Crystal & Symmetry & Method & Total magnetic moment per atom [μB per atom] \\
\hline
C$_{14}$H$_{10}$Cl$_{4}$FeO$_{2}$S$_{7}$ & P$\bar{1}$ & vdW-DF-cx & 0.13 \\